vacant O site in a stack of non-crystalline HfO2 between Pt(111) contacts, mixed Hf/Pt site (2 Hf, 1 Pt), 2.1 Å from the electrode's outermost plane at interface 1, 9.9×10¹³ cm⁻² / r2SCAN (remark: one site in one model) / Bader electrons gained by the electrode from the defect: 0.93 / distance between the closest Hf and Pt atoms across the vacancy: 3.05 angstrom
bare amorphous HfO2, reaction Hf(Me2amd)2* + H(Me2amd)(g) → Hf(Me2amd)3* + H* (on O) (Me2amd = N,N'-dimethylacetamidinate) at a top Hf atom (originally bonded to 5 O), 1.19 nm² cell / rev-vdW-DF2//r2SCAN+rVV10 (remark: not checked against measurements; a state may be metastable; crowded by its periodic images; one patch of a glass that a learned potential made; the last uptake includes an O atom's return to its site) / ligand uptake energy (negative = exothermic): -0.98 eV
copper (Cu) in Fm-3m, (111) ESF / r2SCAN (remark: not checked against measurements) / planar fault energy: 52.7 mJ/m² / unrelaxed fault energy: 52.9 mJ/m²
the reaction Ti(N(CH3)2)2Cl2* + AlCl2* → Ti(N(CH3)2)2Cl* + AlCl3* on Al-terminated γ-TiAl(110) / rev-vdW-DF2 / d(Ti–Cl) at the transition state for the bond being cleaved: 3.30 angstrom / Cl···Al distance in the TS geometry (bond making): 2.35 angstrom / magnitude of the TS imaginary frequency with the slab atoms held fixed: 61 cm⁻¹ / net Bader charge of the adsorbate at the transition state: -2.30 e / ZPE difference between transition state and initial state: -0.02 eV
gaseous Zr(C9H16NO2)2(NEt2)2 (C9H16NO2 has SMILES COCCCN=C(C)C=C(C)[O-]), from the crystal with space group C2/c, 2 formula units per primitive cell / r2SCAN on an unrelaxed geometry taken from a crystal / energy of the S = 1 state relative to the S = 0 state: 252 kJ/mol
Al-terminated CsCl-type NiAl(100) under a thin melt-quenched Ta layer, film areal density 26×10¹⁴ cm⁻², averaged over 2 structural models, A = 131 Å² / PBEsol + Boltzmann transport (remark: the same calculation in r2SCAN missed its lab check on pure metals; a learned potential made the layer; so thin a layer can crystallize, which makes the result depend on the cell) / surface diffuseness 1 − p (0 = fully specular): 0.754 / slope of film resistivity versus inverse thickness per surface, thick-film limit: 8.64 μΩ cm nm
LiNi2Sn in Fm-3m / r2SCAN (remark: not checked against measurements; the lattice has imaginary phonons at 295 K in one or more functionals) / Li s-state weight in the summed PDOS at E_F: 1 % / percentage Li p character of the projected density of states at the Fermi level: 1 % / Ni s-state weight in the summed PDOS at E_F: 6 % / percentage Ni p character of the projected density of states at the Fermi level: 3 % / Ni d contribution to the projected density of states at the Fermi level: 68 % / Sn s-state weight in the summed PDOS at E_F: 2 %
formation of surface-bound Al(acac) and one I adatom from Al(acac)I adsorbed on the Al/Rh-terminated (110) facet of RhAl, acac: acetylacetonate / harmonic transition-state theory on rev-vdW-DF2 (remark: this method missed its lab check on barriers; an earlier saddle may be higher) / log10 of the reverse rate constant in s⁻¹ at 300 °C, per site at unit coverages: 10.0
Sr-substituted polar orthorhombic HfO2 with Sr on 3.12% of cation sites and 1.56% of the O sites vacant to compensate it, uniform switching through the tetragonal structure, (111) film, ε_biax = +1%, one quasirandom Hf31SrO63 cell / LDA (remark: not checked against measurements; the tetragonal structure is distorted) / ΔE_sw (switching barrier): 54.9 meV per formula unit / ΔE between final and initial polarization states, E_final − E_initial, with dopants kept on their original sites: 23.1 meV per formula unit / P_s = ΔP/2 along the c axis: 49.9 μC/cm²
Pca2_1 ZrO2 (001) slab in vacuum (6 cation layers), P along [001], double-sided H2O adsorption (4 per face) with 1 H⁺ removed at P+ and re-adsorbed at P−, all per 27 Å² cell / r2SCAN+rVV10 (remark: not checked against measurements) / Δd_1,2/d_bulk (cation layers counted from the positive-polarization face): -0.2 % / Δd_2,3/d_bulk (cation layers counted from the positive-polarization face): -0.5 % / Δd_3,4/d_bulk (cation layers counted from the positive-polarization face): -0.2 % / Δd_4,5/d_bulk (cation layers counted from the positive-polarization face): 0.1 % / Δd_5,6/d_bulk (cation layers counted from the positive-polarization face): -0.8 %
beta-Si3N4 in P63/m, vacancy of Si next to interstitial O, charge +3, spin 1/2, about C1 symmetry, nucleus: Si with 4 N at 1.71 to 1.89 Å, 2.91 Å from the atom with the most spin / r2SCAN on HSE06 geometries (remark: the isotropic part lacks core polarization) / ²⁹Si isotropic hf coupling (A_xx + A_yy + A_zz)/3: -10.1 MHz / axial spin-dipolar term b of the ²⁹Si A-tensor (A∥ = a_iso + 2b): -2.14 MHz
(101) surface of α-cristobalite SiO2 with 4.9 Q³ silanols/nm², band of the torsion of CH3 bonded to C (one mode per cell) at the reacting site after the step O-H* + Si(nPr)Cl3 → O-Si(nPr)Cl2* + HCl, cell area 1.6 nm² / PBEsol (remark: not checked against measurements; the product may have lower forms; less sure, as it couples to atoms that were held; rough, from few k-points) / infrared intensity per cell, sum of the two in-plane polarizations: 0.4 km/mol
wurtzite GaN containing 16.7 at.% lanthanum relative to total cations, (0001) growth plane, -1% biaxial strain, disorder represented by a single quasi-random Ga40La8N48 supercell / r2SCAN (remark: not checked against measurements) / unit-cell edge length a: 3.289 angstrom / c-axis length: 5.382 angstrom
beryllium- and tin-codoped wurtzite AlN, with 25% and 25% of cation sites occupied, respectively, 0 GPa, Al24Be12Sn12N48 quasirandom supercell, single configuration, one polar domain / LDA (remark: the same calculation in r2SCAN+rVV10 missed its lab check) / piezoelectric charge coefficient (d33): 7.8 pm/V / piezoelectric charge coefficient (d31): -3.5 pm/V / piezoelectric charge coefficient (d15): -3.5 pm/V / piezoelectric strain coefficient d33,f of a laterally clamped film, along c: 5.37 pm/V
amorphous In-Ga-Zn-O (In:Ga:Zn = 10:1:1), O atom (bonded to 3 In and 1 Zn at 2.11 to 2.16 Å), quenched structure 1, no defects / LAK on r2SCAN geometries (remark: such values missed their lab check; a learned potential made the glass) / oxygen-17 quadrupolar coupling C_Q: 1.59 MHz
the reaction CH3CC* → CH2CC* + H* on Al/Ir-terminated IrAl(110) / r2SCAN+rVV10//rev-vdW-DF2 (remark: the same calculation in rev-vdW-DF2 missed its lab check) / E_a from the adsorbed reactant: 1.07 eV
Si-terminated HfSi(210) (lattice constants b < c < a) with adsorbed Si3H8 / rev-vdW-DF2 (remark: this method missed its lab check; an adsorbate has partly split) / adsorption energy (negative values indicate binding): -2.54 eV / formation energy ΔE_f with respect to gaseous SiH4 and H2: -2.38 eV
Mo(110), with half a layer of O in threefold hollows (2×1), C atom (in C2F3O2; bonded to 3 F and C) of reacted CF3COOH (split into C2F3O2 (on Mo) and H (on Mo)), coverage 0.89 per nm² / r2SCAN+rVV10 (remark: other products may be lower) / shortest C–F bond length: 1.32 angstrom / distance from C to its farthest bonded F neighbor: 1.34 angstrom / bond length d(C-C): 1.54 angstrom / z coordinate relative to the highest non-hydrogen atom of the slab without adsorbate: 2.7 angstrom
a single Ir adatom on W(211) / r2SCAN+rVV10 (remark: this method missed its lab check on metal adatoms; the program warned about an electronic state; the slab's magnetism may be an artefact) / adsorption energy relative to the free atom (negative = bound): -7.896 eV
gaseous IrH(PF3), name: hydrido(trifluorophosphine)iridium / ωB97M-V//ωB97X-D3(BJ) / spin multiplicity of the ground state: 1
amorphous In-Ga-Zn-O (In:Ga:Zn = 5:1:6), O atom (bonded to 2 In and 2 Zn at 2.01 to 2.22 Å), quenched structure 1, no defects / r2SCAN (remark: such values missed their lab check; a learned potential made the glass) / oxygen-17 quadrupolar coupling C_Q: 1.94 MHz / quadrupolar asymmetry parameter η_Q: 0.06
C_S in free-standing puckered monolayer GeS / HSE06 (remark: the defect holds the carrier little better than the perfect sheet does; an unsure charge correction; a charge is only barely stable; such values missed their lab check) / transition level ε(+2/+1) measured from the VBM: -0.53 eV / transition level ε(+2/+1) measured down from the CBM: 2.99 eV / (+2/+1) transition level referenced to vacuum: -6.12 eV
gaseous Ir(hfac)(CO)2, name: dicarbonyl(hexafluoroacetylacetonato)iridium / B2GP-PLYP-D3(BJ)//ωB97X-D3(BJ) (remark: not checked against measurements) / vertical ionization energy: 9.25 eV / ionization energy (adiabatic): 9.08 eV / electron affinity (vertical): 1.58 eV / electron affinity E(optimized neutral) − E(optimized anion): 2.05 eV / negative-ion vertical detachment energy: 2.30 eV
gaseous IrFCl⁺, cation of: chlorofluoroiridium / ωB97M-V//ωB97X-D3(BJ) / spin multiplicity of the ground state: 5